DFT results

compound  system  theory  remark  quadrupole coupling C_Q of ¹⁷O [MHz]
amorphous InGaZnO4  O atom (bonded to 1 In, 1 Ga and 2 Zn; 3.62 Å from the defect) at an O vacancy (charge +2; the missing O was bonded to 1 In, 1 Ga and 1 Zn; nearest metals Zn at 2.3 Å, In at 2.6 Å, Ga at 2.7 Å, Zn at 3.2 Å and In at 3.4 Å)  LAK on r2SCAN geometries  such values missed their lab check; a learned potential made the glass  2.81